{"formula": "reaction Ir(hfac)(CO)2* → Ir(CO)2* + hfac* on Ir(111) precovered with 5.6 CO per nm²", "case": "1.61 nm² cell, hfac: hexafluoroacetylacetonate", "xc": "rev-vdW-DF2", "remark": "this method missed its lab check on clean surfaces' barriers; DFT didn't follow the whole path", "forward barrier E_a,fwd, referenced to the adsorbed reactant [eV]": 0.62, "transition-state level on the energy profile, with the gas-phase reactant as zero [eV]": -0.89}